With r2SCAN, we obtain for Lu1 Mg1 Os1 Y1 in F-43m an atomic volume of 21.3 A^3/atom. With optB86b-vdW, we obtain for a sheet of CrNbTe4 a magnetic moment of 0.41 μ_B/atom. Calculations on Au1 In1 P2 in P-4m2 (on the lattice of InGaP2) with PET-MAD-S 1.6 (machine-learned potential) yield a lowest optical-branch frequency at the BZ center (negative for an imaginary mode) of 63.38 1/cm. Calculations on Mo1 N4 W2 Zr1 in P2/m (+0.8% uniaxial strain along [100]) with SevenNet-0 (machine-learned potential) yield a strain energy per atom of 0.705 meV/atom and a σ_uniaxial (tensile > 0) of 2.679 GPa. Calculations on Si1 Ti2 V1 in P4/mmm with PBEsol yield an atomic volume of 14.2 A^3/atom. Calculations on B2 Ca1 Gd1 Pt2 in Pmc21 with PBE+U yield an E_form of -0.59 eV/atom. With MS2, we obtain for MnFe2Pt9 in P4/mmm an electronic density of states near the Fermi level (within about 0.4 eV) of 0.787 states/eV per atom, a near-EF spin polarization of -8.59 % and a largest single-site spin moment (m_max) of 3.999 μB. Calculations on ordered HfNbSi1.5Ge0.5 in Pm with SevenNet-l3i5 (machine-learned potential) (remark: without LO-TO splitting) yield a highest phonon wavenumber at q = 0 (without LO–TO splitting) of 418 1/cm. With WC, we obtain for F4 Pb1 Sn1 in C2221 (started as C2221 (form 1)) a calculated lowest direct band-gap energy E_dir of 3.075 eV. In experiments on F4 Pb1 Sn1 (fluorite, Fm-3m), the band gap is 3.5 eV (quenched to room temperature). With PBE, we obtain for WMoN2 in Pmm2 an atomic volume of 10.3 A^3/atom. Calculations on C1 Ge3 in P-4m2 with GFN1-xTB (tight binding) (remark: without LO-TO splitting) yield a highest phonon wavenumber at q = 0 (without LO–TO splitting) of 490 1/cm. With PBEsol, we obtain for Ag1 Ca2 Sn1 in Amm2 (-1.6% uniaxial strain along [001]) a maximum distance from Sn to its first-shell neighbors of 3.218 Å and an average strain perpendicular to the loading direction of 0.821 %.